Relaxed structures from a DFT study of Al on Ta's site at the 1/2⟨111⟩ edge dislocation in Ta (Im-3m)

They can include metastable forms and reference structures, such as a clean host or a free molecule. Learned potentials proposed many of the starting structures, and made any amorphous part.

The defect in the dipole's cell (AlTa413), relaxed in PBEsol with the first 234 atoms held:
414
Lattice="32.7401 0 0 0.522 27.8847 -2.6796 0 0 8.0389" pbc="T T T"
Ta 11.855 17.828 -1.352
Ta 14.636 17.769 -1.359
Ta 6.124 22.392 -1.351
Ta 14.77 22.425 -1.352
Ta 9.01 22.459 -1.354
Ta 11.891 22.471 -1.352
Ta 3.021 26.77 -1.357
Ta 6.016 26.922 -1.368
Ta 8.977 27.024 -1.365
Ta 6.289 17.736 -1.341
Ta 9.064 17.816 -1.35
Ta 17.841 26.846 -1.341
Ta 11.919 27.045 -1.347
Ta 14.866 26.98 -1.337
Ta 6.184 5.792 -0.051
Ta 9.29 5.956 -0.074
Ta 5.526 10.532 -0.064
Ta 8.22 10.731 -0.057
Ta 0.45 1.016 0.001
Ta 18.372 1.148 -0.014
Ta 3.452 1.175 -0.011
Ta 6.456 1.334 -0.024
Ta 15.372 1.312 -0.002
Ta 9.433 1.44 -0.022
Ta 12.394 1.43 0
Ta 24.4 5.441 -0.013
Ta 27.278 5.415 -0.011
Ta 30.16 5.448 -0.01
Ta 0.31 5.53 -0.017
Ta 21.514 5.519 -0.007
Ta 3.221 5.647 -0.031
Ta 18.609 5.633 0.006
Ta 15.654 5.775 0.022
Ta 2.827 10.346 -0.049
Ta 18.999 10.337 0.022
Ta 16.301 10.52 0.037
Ta 13.612 10.721 0.035
Ta 10.917 10.816 -0.008
Ta 5.425 15.317 -0.012
Ta 8.166 15.443 -0.017
Ta 13.68 15.44 -0.005
Ta 10.923 15.487 -0.01
Ta 5.278 20.05 0.007
Ta 8.097 20.133 -0.005
Ta 13.757 20.134 -0.019
Ta 10.927 20.164 -0.012
Ta 5.075 24.625 -0.025
Ta 8.014 24.724 -0.022
Ta 13.852 24.733 -0.004
Ta 10.933 24.766 -0.014
Ta 12.561 5.95 0.053
Ta 7.46 8.271 1.176
Ta 10.058 8.4 1.231
Ta 26.304 3.124 1.326
Ta 29.222 3.143 1.336
Ta 23.382 3.18 1.318
Ta 32.152 3.226 1.341
Ta 20.44 3.291 1.316
Ta 2.375 3.358 1.334
Ta 17.459 3.445 1.331
Ta 5.379 3.523 1.317
Ta 14.437 3.62 1.349
Ta 8.407 3.675 1.308
Ta 11.422 3.705 1.332
Ta 26.337 7.727 1.329
Ta 29.168 7.74 1.324
Ta 23.509 7.775 1.338
Ta 31.992 7.807 1.313
Ta 2.052 7.918 1.29
Ta 4.8 8.064 1.252
Ta 4.556 12.866 1.307
Ta 7.261 13.045 1.297
Ta 10 13.134 1.318
Ta 7.211 17.77 1.335
Ta 9.994 17.827 1.328
Ta 12.784 17.816 1.326
Ta 7.087 22.419 1.327
Ta 9.971 22.469 1.326
Ta 12.85 22.462 1.329
Ta 4.022 26.824 1.318
Ta 15.854 26.941 1.343
Ta 7.006 26.964 1.311
Ta 9.959 27.041 1.319
Ta 12.899 27.032 1.338
Ta 20.7 7.869 1.353
Ta 17.931 8 1.388
Ta 15.235 8.176 1.435
Ta 15.479 12.982 1.357
Ta 12.756 13.113 1.352
Ta 12.629 8.385 1.503
Ta 4.202 5.692 2.644
Ta 7.202 5.856 2.614
Ta 10.363 5.958 2.646
Ta 1.011 10.242 2.645
Ta 3.728 10.404 2.624
Ta 6.424 10.602 2.617
Ta 9.121 10.777 2.63
Ta 1.449 1.067 2.677
Ta 19.371 1.094 2.661
Ta 4.454 1.229 2.664
Ta 16.371 1.258 2.674
Ta 7.45 1.376 2.654
Ta 13.385 1.398 2.68
Ta 10.42 1.453 2.664
Ta 25.359 5.426 2.667
Ta 28.238 5.42 2.67
Ta 22.477 5.488 2.669
Ta 31.122 5.47 2.668
Ta 1.277 5.566 2.659
Ta 19.581 5.592 2.681
Ta 16.645 5.724 2.694
Ta 13.601 5.907 2.734
Ta 17.199 10.456 2.713
Ta 14.51 10.66 2.716
Ta 11.815 10.803 2.696
Ta 6.336 15.366 2.664
Ta 14.595 15.405 2.675
Ta 9.084 15.467 2.664
Ta 11.843 15.481 2.672
Ta 6.216 20.083 2.682
Ta 9.04 20.15 2.671
Ta 14.699 20.112 2.657
Ta 11.871 20.161 2.666
Ta 6.058 24.664 2.655
Ta 8.988 24.746 2.66
Ta 14.828 24.707 2.678
Ta 11.906 24.763 2.67
Ta 8.321 8.349 3.827
Ta 5.696 8.124 3.917
Ta 27.276 3.122 4.009
Ta 21.424 3.248 3.995
Ta 24.357 3.154 4
Ta 30.196 3.165 4.017
Ta 0.395 3.265 4.02
Ta 3.371 3.411 4.008
Ta 18.457 3.39 4.005
Ta 6.389 3.582 3.99
Ta 15.448 3.561 4.022
Ta 9.412 3.696 3.997
Ta 12.428 3.689 4.02
Ta 27.281 7.724 4.008
Ta 0.189 7.84 3.988
Ta 21.633 7.833 4.026
Ta 24.45 7.754 4.015
Ta 30.111 7.757 4.001
Ta 2.975 7.963 3.957
Ta 10.906 8.393 4.021
Ta 5.456 12.93 3.983
Ta 16.379 12.921 4.033
Ta 8.17 13.087 3.979
Ta 10.92 13.139 4.009
Ta 13.668 13.081 4.038
Ta 5.37 17.695 4.024
Ta 8.136 17.797 4.011
Ta 10.925 17.831 4.008
Ta 13.711 17.797 4.004
Ta 5.159 22.36 4.012
Ta 8.049 22.442 4.005
Ta 13.809 22.446 4.009
Ta 10.931 22.473 4.006
Ta 5.021 26.875 3.994
Ta 16.845 26.896 4.022
Ta 7.993 26.998 3.992
Ta 10.939 27.048 4.005
Ta 13.882 27.01 4.021
Ta 18.849 7.953 4.055
Ta 16.126 8.109 4.093
Ta 13.497 8.335 4.184
Ta 17.372 1.202 5.349
Ta 5.456 1.284 5.339
Ta 8.444 1.413 5.335
Ta 26.318 5.417 5.347
Ta 29.198 5.43 5.35
Ta 23.439 5.462 5.347
Ta 32.085 5.498 5.346
Ta 2.246 5.605 5.333
Ta 5.189 5.74 5.317
Ta 8.249 5.922 5.276
Ta 1.921 10.292 5.318
Ta 4.627 10.466 5.299
Ta 7.32 10.672 5.3
Ta 10.018 10.806 5.327
Ta 7.25 15.409 5.342
Ta 10.004 15.482 5.346
Ta 12.814 20.15 5.343
Ta 9.983 20.16 5.349
Ta 4.088 24.581 5.337
Ta 7.038 24.697 5.336
Ta 9.961 24.76 5.342
Ta 32.195 0.968 5.363
Ta 2.45 1.121 5.352
Ta 11.407 1.449 5.353
Ta 14.378 1.357 5.36
Ta 20.549 5.554 5.356
Ta 17.63 5.677 5.368
Ta 14.644 5.837 5.394
Ta 11.507 5.959 5.377
Ta 18.097 10.394 5.388
Ta 15.404 10.589 5.397
Ta 12.712 10.77 5.39
Ta 4.518 15.263 5.351
Ta 15.508 15.362 5.352
Ta 12.762 15.465 5.354
Ta 7.156 20.11 5.358
Ta 15.805 24.675 5.359
Ta 12.879 24.753 5.352
Ta 9.189 8.391 6.52
Ta 3.892 8.011 6.624
Ta 6.586 8.191 6.572
Ta 25.331 3.135 6.682
Ta 28.249 3.129 6.692
Ta 22.405 3.211 6.675
Ta 31.172 3.193 6.699
Ta 1.382 3.31 6.697
Ta 19.451 3.338 6.679
Ta 4.373 3.466 6.682
Ta 16.456 3.501 6.696
Ta 7.401 3.637 6.664
Ta 10.419 3.708 6.684
Ta 13.432 3.663 6.708
Ta 25.393 7.737 6.691
Ta 28.225 7.728 6.686
Ta 22.569 7.802 6.701
Ta 31.052 7.78 6.677
Ta 1.123 7.877 6.66
Ta 19.771 7.909 6.722
Ta 3.656 12.804 6.67
Ta 6.357 12.991 6.659
Ta 14.575 13.037 6.719
Ta 9.083 13.117 6.666
Ta 11.839 13.132 6.7
Ta 17.023 8.051 6.76
Ta 14.357 8.252 6.83
Ta 11.758 8.401 6.805
Ta 25.481 17.105 -1.376
Ta 22.799 17.314 -1.392
Ta 20.107 17.487 -1.382
Ta 17.39 17.649 -1.371
Ta 26.714 21.866 -1.385
Ta 23.551 22.045 -1.384
Ta 20.567 22.21 -1.361
Ta 17.658 22.334 -1.356
Ta 26.801 26.424 -1.356
Ta 23.843 26.513 -1.367
Ta 20.844 26.68 -1.354
Ta 28.188 17.107 -1.346
Ta 30.872 17.24 -1.313
Ta 0.832 17.425 -1.311
Ta 3.544 17.598 -1.326
Ta 29.985 21.98 -1.298
Ta 33.032 22.154 -1.327
Ta 3.227 22.284 -1.341
Ta 29.759 26.471 -1.336
Ta 32.752 26.608 -1.346
Ta 24.728 19.576 -0.229
Ta 22.085 19.777 -0.09
Ta 27.268 0.833 -0.008
Ta 24.33 0.869 -0.025
Ta 30.214 0.891 0.003
Ta 21.37 0.985 -0.027
Ta 24.496 10.092 -0.006
Ta 27.283 10.056 -0.012
Ta 30.07 10.096 -0.016
Ta 21.731 10.192 0.004
Ta 32.836 10.198 -0.029
Ta 24.538 14.791 -0.023
Ta 27.286 14.758 -0.013
Ta 30.033 14.814 0.016
Ta 21.828 14.968 -0.032
Ta 32.742 14.969 0.009
Ta 2.707 15.147 -0.002
Ta 19.129 15.145 -0.02
Ta 16.417 15.312 -0.01
Ta 27.308 19.477 -0.023
Ta 2.491 19.924 0.028
Ta 19.353 19.933 -0.045
Ta 16.572 20.052 -0.028
Ta 25.792 24.172 -0.023
Ta 28.796 24.181 0
Ta 22.771 24.317 -0.018
Ta 31.829 24.314 -0.003
Ta 2.106 24.482 -0.016
Ta 19.756 24.495 -0.006
Ta 16.786 24.639 0.003
Ta 29.881 19.56 0.138
Ta 32.509 19.77 0.065
Ta 26.364 12.411 1.325
Ta 29.123 12.424 1.331
Ta 23.613 12.482 1.324
Ta 31.868 12.533 1.33
Ta 20.885 12.63 1.333
Ta 1.851 12.688 1.318
Ta 18.18 12.797 1.346
Ta 26.387 17.083 1.305
Ta 23.71 17.24 1.289
Ta 21.011 17.43 1.29
Ta 4.453 17.648 1.349
Ta 18.302 17.599 1.305
Ta 15.558 17.734 1.317
Ta 27.878 21.912 1.342
Ta 24.624 21.968 1.287
Ta 1.28 22.199 1.343
Ta 21.563 22.159 1.312
Ta 4.195 22.324 1.334
Ta 18.623 22.295 1.322
Ta 15.731 22.399 1.327
Ta 27.785 26.424 1.335
Ta 24.828 26.474 1.314
Ta 30.759 26.516 1.342
Ta 21.846 26.626 1.319
Ta 1.019 26.664 1.329
Ta 18.842 26.792 1.336
Ta 29.063 17.141 1.364
Ta 31.768 17.302 1.374
Ta 1.73 17.488 1.365
Ta 31.035 22.044 1.364
Ta 25.553 19.486 2.513
Ta 22.361 0.942 2.649
Ta 22.726 14.905 2.642
Ta 22.968 19.713 2.572
Ta 20.271 19.885 2.618
Ta 17.505 20.015 2.645
Ta 25.31 0.849 2.658
Ta 28.247 0.844 2.678
Ta 31.201 0.926 2.683
Ta 25.423 10.071 2.671
Ta 28.214 10.063 2.667
Ta 30.996 10.123 2.66
Ta 22.65 10.153 2.68
Ta 19.906 10.285 2.695
Ta 28.211 14.742 2.667
Ta 25.454 14.784 2.655
Ta 30.938 14.858 2.697
Ta 0.903 15.029 2.684
Ta 20.03 15.089 2.656
Ta 3.611 15.206 2.675
Ta 17.324 15.258 2.666
Ta 0.663 19.83 2.725
Ta 3.415 19.97 2.7
Ta 26.788 24.15 2.673
Ta 29.815 24.217 2.68
Ta 23.778 24.255 2.652
Ta 20.758 24.438 2.672
Ta 32.844 24.375 2.672
Ta 3.1 24.535 2.659
Ta 17.771 24.596 2.682
Ta 28.103 19.505 2.831
Ta 30.713 19.639 2.801
Ta 24.526 12.45 4.004
Ta 27.283 12.402 4.009
Ta 30.04 12.455 4.013
Ta 21.791 12.577 4.011
Ta 32.779 12.579 4.007
Ta 2.753 12.747 3.994
Ta 19.08 12.74 4.022
Ta 27.289 17.065 3.997
Ta 24.59 17.184 3.982
Ta 21.914 17.372 3.972
Ta 32.671 17.365 4.05
Ta 2.634 17.546 4.04
Ta 19.207 17.544 3.977
Ta 16.474 17.694 3.993
Ta 25.703 21.87 3.965
Ta 29.02 21.957 4.037
Ta 22.553 22.109 3.981
Ta 32.056 22.105 4.033
Ta 2.255 22.243 4.021
Ta 19.594 22.254 3.996
Ta 16.692 22.368 4.004
Ta 25.819 26.438 4
Ta 28.77 26.438 4.024
Ta 22.849 26.563 3.995
Ta 31.755 26.56 4.019
Ta 2.022 26.719 4.006
Ta 19.844 26.735 4.012
Ta 29.973 17.193 4.051
Ta 23.826 19.664 5.198
Ta 26.29 0.836 5.345
Ta 23.347 0.901 5.331
Ta 20.373 1.038 5.337
Ta 26.352 10.06 5.348
Ta 29.143 10.076 5.346
Ta 31.917 10.159 5.336
Ta 26.37 14.748 5.338
Ta 23.637 14.864 5.324
Ta 20.931 15.029 5.331
Ta 18.229 15.204 5.342
Al 26.401 19.361 5.27
Ta 21.159 19.836 5.292
Ta 18.433 19.975 5.319
Ta 15.637 20.084 5.335
Ta 24.796 24.182 5.317
Ta 1.107 24.431 5.348
Ta 21.76 24.378 5.346
Ta 29.229 0.862 5.363
Ta 23.571 10.119 5.356
Ta 20.816 10.238 5.369
Ta 29.117 14.79 5.365
Ta 31.84 14.911 5.373
Ta 1.804 15.091 5.361
Ta 31.614 19.71 5.437
Ta 1.564 19.878 5.396
Ta 4.342 20.011 5.372
Ta 27.796 24.14 5.37
Ta 30.82 24.258 5.363
Ta 18.758 24.548 5.358
Ta 28.982 19.55 5.513
Ta 25.446 12.422 6.681
Ta 28.204 12.41 6.688
Ta 22.7 12.529 6.685
Ta 30.956 12.49 6.69
Ta 0.947 12.632 6.682
Ta 19.982 12.682 6.696
Ta 17.28 12.858 6.709

The defect in the dipole's cell (AlTa413), relaxed in PBEsol with the first 233 atoms held:
414
Lattice="32.7401 0 0 0.522 27.8847 -2.6796 0 0 8.0389" pbc="T T T"
Ta 11.855 17.828 -1.352
Ta 14.636 17.769 -1.359
Ta 6.124 22.392 -1.351
Ta 14.77 22.425 -1.352
Ta 9.01 22.459 -1.354
Ta 11.891 22.471 -1.352
Ta 6.016 26.922 -1.368
Ta 8.977 27.024 -1.365
Ta 6.289 17.736 -1.341
Ta 9.064 17.816 -1.35
Ta 17.841 26.846 -1.341
Ta 11.919 27.045 -1.347
Ta 14.866 26.98 -1.337
Ta 6.184 5.792 -0.051
Ta 9.29 5.956 -0.074
Ta 5.526 10.532 -0.064
Ta 8.22 10.731 -0.057
Ta 0.45 1.016 0.001
Ta 18.372 1.148 -0.014
Ta 3.452 1.175 -0.011
Ta 6.456 1.334 -0.024
Ta 15.372 1.312 -0.002
Ta 9.433 1.44 -0.022
Ta 12.394 1.43 0
Ta 24.4 5.441 -0.013
Ta 27.278 5.415 -0.011
Ta 30.16 5.448 -0.01
Ta 0.31 5.53 -0.017
Ta 21.514 5.519 -0.007
Ta 3.221 5.647 -0.031
Ta 18.609 5.633 0.006
Ta 15.654 5.775 0.022
Ta 2.827 10.346 -0.049
Ta 18.999 10.337 0.022
Ta 16.301 10.52 0.037
Ta 13.612 10.721 0.035
Ta 10.917 10.816 -0.008
Ta 5.425 15.317 -0.012
Ta 16.416 15.313 -0.011
Ta 8.166 15.443 -0.017
Ta 13.68 15.44 -0.005
Ta 10.923 15.487 -0.01
Ta 8.097 20.133 -0.005
Ta 13.757 20.134 -0.019
Ta 10.927 20.164 -0.012
Ta 5.075 24.625 -0.025
Ta 16.786 24.638 0.001
Ta 8.014 24.724 -0.022
Ta 13.852 24.733 -0.004
Ta 10.933 24.766 -0.014
Ta 12.561 5.95 0.053
Ta 7.46 8.271 1.176
Ta 10.058 8.4 1.231
Ta 26.304 3.124 1.326
Ta 29.222 3.143 1.336
Ta 23.382 3.18 1.318
Ta 32.152 3.226 1.341
Ta 20.44 3.291 1.316
Ta 2.375 3.358 1.334
Ta 17.459 3.445 1.331
Ta 5.379 3.523 1.317
Ta 14.437 3.62 1.349
Ta 8.407 3.675 1.308
Ta 11.422 3.705 1.332
Ta 26.337 7.727 1.329
Ta 29.168 7.74 1.324
Ta 23.509 7.775 1.338
Ta 31.992 7.807 1.313
Ta 2.052 7.918 1.29
Ta 4.8 8.064 1.252
Ta 4.556 12.866 1.307
Ta 7.261 13.045 1.297
Ta 10 13.134 1.318
Ta 15.557 17.735 1.316
Ta 7.211 17.77 1.335
Ta 9.994 17.827 1.328
Ta 12.784 17.816 1.326
Ta 7.087 22.419 1.327
Ta 15.732 22.398 1.326
Ta 9.971 22.469 1.326
Ta 12.85 22.462 1.329
Ta 4.022 26.824 1.318
Ta 15.854 26.941 1.343
Ta 7.006 26.964 1.311
Ta 9.959 27.041 1.319
Ta 12.899 27.032 1.338
Ta 20.7 7.869 1.353
Ta 17.931 8 1.388
Ta 15.235 8.176 1.435
Ta 15.479 12.982 1.357
Ta 12.756 13.113 1.352
Ta 12.629 8.385 1.503
Ta 4.202 5.692 2.644
Ta 7.202 5.856 2.614
Ta 10.363 5.958 2.646
Ta 3.728 10.404 2.624
Ta 6.424 10.602 2.617
Ta 9.121 10.777 2.63
Ta 1.449 1.067 2.677
Ta 19.371 1.094 2.661
Ta 4.454 1.229 2.664
Ta 16.371 1.258 2.674
Ta 7.45 1.376 2.654
Ta 13.385 1.398 2.68
Ta 10.42 1.453 2.664
Ta 25.359 5.426 2.667
Ta 28.238 5.42 2.67
Ta 22.477 5.488 2.669
Ta 31.122 5.47 2.668
Ta 1.277 5.566 2.659
Ta 19.581 5.592 2.681
Ta 16.645 5.724 2.694
Ta 13.601 5.907 2.734
Ta 19.905 10.285 2.695
Ta 17.199 10.456 2.713
Ta 14.51 10.66 2.716
Ta 11.815 10.803 2.696
Ta 6.336 15.366 2.664
Ta 14.595 15.405 2.675
Ta 9.084 15.467 2.664
Ta 11.843 15.481 2.672
Ta 6.216 20.083 2.682
Ta 9.04 20.15 2.671
Ta 14.699 20.112 2.657
Ta 11.871 20.161 2.666
Ta 6.058 24.664 2.655
Ta 8.988 24.746 2.66
Ta 14.828 24.707 2.678
Ta 11.906 24.763 2.67
Ta 8.321 8.349 3.827
Ta 5.696 8.124 3.917
Ta 27.276 3.122 4.009
Ta 21.424 3.248 3.995
Ta 24.357 3.154 4
Ta 30.196 3.165 4.017
Ta 0.395 3.265 4.02
Ta 3.371 3.411 4.008
Ta 18.457 3.39 4.005
Ta 6.389 3.582 3.99
Ta 15.448 3.561 4.022
Ta 9.412 3.696 3.997
Ta 12.428 3.689 4.02
Ta 27.281 7.724 4.008
Ta 0.189 7.84 3.988
Ta 21.633 7.833 4.026
Ta 24.45 7.754 4.015
Ta 30.111 7.757 4.001
Ta 2.975 7.963 3.957
Ta 10.906 8.393 4.021
Ta 5.456 12.93 3.983
Ta 16.379 12.921 4.033
Ta 8.17 13.087 3.979
Ta 10.92 13.139 4.009
Ta 13.668 13.081 4.038
Ta 8.136 17.797 4.011
Ta 10.925 17.831 4.008
Ta 13.711 17.797 4.004
Ta 8.049 22.442 4.005
Ta 13.809 22.446 4.009
Ta 10.931 22.473 4.006
Ta 5.021 26.875 3.994
Ta 16.845 26.896 4.022
Ta 7.993 26.998 3.992
Ta 10.939 27.048 4.005
Ta 13.882 27.01 4.021
Ta 18.849 7.953 4.055
Ta 16.126 8.109 4.093
Ta 13.497 8.335 4.184
Ta 20.37 1.039 5.337
Ta 17.372 1.202 5.349
Ta 5.456 1.284 5.339
Ta 8.444 1.413 5.335
Ta 26.318 5.417 5.347
Ta 29.198 5.43 5.35
Ta 23.439 5.462 5.347
Ta 32.085 5.498 5.346
Ta 2.246 5.605 5.333
Ta 5.189 5.74 5.317
Ta 8.249 5.922 5.276
Ta 1.921 10.292 5.318
Ta 4.627 10.466 5.299
Ta 7.32 10.672 5.3
Ta 10.018 10.806 5.327
Ta 7.25 15.409 5.342
Ta 10.004 15.482 5.346
Ta 12.814 20.15 5.343
Ta 15.638 20.085 5.333
Ta 9.983 20.16 5.349
Ta 7.038 24.697 5.336
Ta 9.961 24.76 5.342
Ta 2.45 1.121 5.352
Ta 11.407 1.449 5.353
Ta 14.378 1.357 5.36
Ta 20.549 5.554 5.356
Ta 17.63 5.677 5.368
Ta 14.644 5.837 5.394
Ta 11.507 5.959 5.377
Ta 18.097 10.394 5.388
Ta 15.404 10.589 5.397
Ta 12.712 10.77 5.39
Ta 15.508 15.362 5.352
Ta 12.762 15.465 5.354
Ta 7.156 20.11 5.358
Ta 15.805 24.675 5.359
Ta 12.879 24.753 5.352
Ta 9.189 8.391 6.52
Ta 3.892 8.011 6.624
Ta 6.586 8.191 6.572
Ta 25.331 3.135 6.682
Ta 28.249 3.129 6.692
Ta 22.405 3.211 6.675
Ta 31.172 3.193 6.699
Ta 1.382 3.31 6.697
Ta 19.451 3.338 6.679
Ta 4.373 3.466 6.682
Ta 16.456 3.501 6.696
Ta 7.401 3.637 6.664
Ta 10.419 3.708 6.684
Ta 13.432 3.663 6.708
Ta 25.393 7.737 6.691
Ta 28.225 7.728 6.686
Ta 22.569 7.802 6.701
Ta 31.052 7.78 6.677
Ta 1.123 7.877 6.66
Ta 19.771 7.909 6.722
Ta 17.279 12.858 6.708
Ta 6.357 12.991 6.659
Ta 14.575 13.037 6.719
Ta 9.083 13.117 6.666
Ta 11.839 13.132 6.7
Ta 17.023 8.051 6.76
Ta 14.357 8.252 6.83
Ta 11.758 8.401 6.805
Ta 25.49 17.139 -1.368
Ta 22.813 17.31 -1.387
Ta 20.112 17.488 -1.385
Ta 17.39 17.648 -1.371
Ta 26.773 21.854 -1.36
Ta 23.556 22.054 -1.382
Ta 20.571 22.21 -1.367
Ta 17.657 22.332 -1.357
Ta 26.805 26.421 -1.355
Ta 23.844 26.519 -1.366
Ta 20.843 26.682 -1.351
Ta 3.023 26.772 -1.359
Ta 28.195 17.069 -1.346
Ta 30.879 17.25 -1.312
Ta 0.834 17.427 -1.315
Ta 3.543 17.599 -1.327
Ta 30.031 21.991 -1.319
Ta 33.044 22.154 -1.336
Ta 3.227 22.286 -1.345
Ta 29.757 26.463 -1.335
Ta 32.753 26.608 -1.344
Ta 24.717 19.605 -0.173
Ta 22.07 19.78 -0.077
Ta 27.271 0.833 -0.009
Ta 24.333 0.871 -0.026
Ta 30.213 0.888 0.006
Ta 21.369 0.989 -0.025
Ta 24.496 10.092 -0.007
Ta 27.282 10.057 -0.012
Ta 30.07 10.095 -0.017
Ta 21.731 10.195 0.004
Ta 32.835 10.2 -0.029
Ta 27.287 14.739 -0.013
Ta 24.545 14.822 -0.033
Ta 30.029 14.821 0.009
Ta 21.833 14.972 -0.032
Ta 32.742 14.97 0.007
Ta 2.705 15.149 -0.003
Ta 19.131 15.148 -0.021
Al 27.293 19.34 -0.016
Ta 2.488 19.926 0.025
Ta 19.361 19.931 -0.048
Ta 5.278 20.048 0.006
Ta 16.575 20.051 -0.029
Ta 28.793 24.147 0.016
Ta 25.791 24.153 -0.04
Ta 22.761 24.324 -0.017
Ta 31.826 24.31 -0.004
Ta 2.105 24.485 -0.018
Ta 19.748 24.499 -0.004
Ta 32.517 19.773 0.056
Ta 29.87 19.6 0.151
Ta 26.364 12.406 1.323
Ta 29.123 12.425 1.329
Ta 23.612 12.489 1.323
Ta 31.869 12.532 1.327
Ta 20.885 12.629 1.332
Ta 1.851 12.688 1.317
Ta 18.181 12.799 1.346
Ta 26.384 17.071 1.318
Ta 29.089 17.136 1.341
Ta 23.701 17.255 1.288
Ta 21.01 17.429 1.294
Ta 4.455 17.648 1.347
Ta 18.303 17.6 1.304
Ta 27.792 21.854 1.334
Ta 24.549 21.999 1.298
Ta 1.278 22.2 1.346
Ta 21.543 22.164 1.315
Ta 4.196 22.324 1.333
Ta 18.624 22.294 1.322
Ta 27.788 26.419 1.33
Ta 24.836 26.474 1.311
Ta 30.75 26.505 1.344
Ta 21.843 26.628 1.322
Ta 1.013 26.661 1.33
Ta 18.838 26.793 1.336
Ta 31.769 17.306 1.364
Ta 1.733 17.486 1.364
Ta 31.023 22.043 1.363
Ta 25.606 19.529 2.462
Ta 1.01 10.243 2.645
Ta 22.731 14.913 2.644
Ta 22.987 19.717 2.574
Ta 20.273 19.886 2.627
Ta 17.506 20.014 2.646
Ta 25.313 0.847 2.658
Ta 28.249 0.84 2.676
Ta 22.361 0.942 2.651
Ta 31.201 0.924 2.684
Ta 25.422 10.073 2.67
Ta 28.213 10.06 2.666
Ta 30.995 10.123 2.659
Ta 22.649 10.153 2.68
Ta 25.448 14.759 2.662
Ta 28.204 14.762 2.672
Ta 30.943 14.855 2.694
Ta 0.904 15.03 2.682
Ta 20.031 15.088 2.656
Ta 3.61 15.206 2.673
Ta 17.324 15.26 2.666
Ta 0.667 19.828 2.729
Ta 3.416 19.97 2.697
Ta 26.794 24.15 2.66
Ta 29.8 24.205 2.683
Ta 23.771 24.267 2.659
Ta 20.748 24.444 2.671
Ta 32.832 24.369 2.669
Ta 3.099 24.534 2.658
Ta 17.769 24.596 2.682
Ta 28.162 19.466 2.752
Ta 30.74 19.636 2.787
Ta 24.526 12.449 4.003
Ta 27.283 12.404 4.006
Ta 30.041 12.448 4.01
Ta 21.791 12.58 4.008
Ta 32.779 12.582 4.005
Ta 2.753 12.746 3.993
Ta 19.08 12.74 4.022
Ta 27.289 17.066 4.006
Ta 24.612 17.188 3.972
Ta 29.968 17.184 4.043
Ta 21.913 17.371 3.968
Ta 32.669 17.367 4.049
Ta 2.634 17.545 4.037
Ta 19.211 17.547 3.98
Ta 5.369 17.694 4.023
Ta 16.477 17.694 3.992
Ta 25.647 21.928 3.974
Ta 28.929 21.923 4.041
Ta 22.547 22.11 3.99
Ta 32.037 22.1 4.029
Ta 2.257 22.244 4.017
Ta 19.593 22.253 4
Ta 5.161 22.36 4.01
Ta 16.693 22.367 4.005
Ta 25.82 26.443 3.995
Ta 28.773 26.436 4.019
Ta 22.842 26.576 3.996
Ta 31.752 26.559 4.02
Ta 2.019 26.718 4.005
Ta 19.839 26.738 4.012
Ta 23.85 19.644 5.234
Ta 26.292 0.836 5.343
Ta 23.349 0.903 5.33
Ta 26.352 10.059 5.349
Ta 29.143 10.075 5.344
Ta 31.918 10.158 5.335
Ta 26.369 14.763 5.341
Ta 23.632 14.858 5.321
Ta 20.931 15.031 5.332
Ta 18.228 15.203 5.342
Ta 4.516 15.263 5.35
Ta 26.429 19.466 5.252
Ta 21.182 19.834 5.288
Ta 18.435 19.974 5.319
Ta 24.783 24.213 5.333
Ta 1.104 24.428 5.346
Ta 21.756 24.384 5.348
Ta 4.091 24.583 5.335
Ta 29.229 0.861 5.361
Ta 32.192 0.968 5.362
Ta 23.571 10.12 5.356
Ta 20.816 10.237 5.369
Ta 29.126 14.757 5.351
Ta 31.844 14.911 5.371
Ta 1.805 15.089 5.359
Ta 31.6 19.71 5.446
Ta 1.576 19.882 5.39
Ta 4.346 20.011 5.37
Ta 27.788 24.147 5.355
Ta 30.815 24.256 5.358
Ta 18.757 24.549 5.359
Ta 28.982 19.525 5.551
Ta 25.443 12.425 6.684
Ta 28.202 12.406 6.689
Ta 22.699 12.531 6.686
Ta 30.956 12.489 6.69
Ta 0.947 12.632 6.681
Ta 19.981 12.684 6.697
Ta 3.654 12.806 6.669
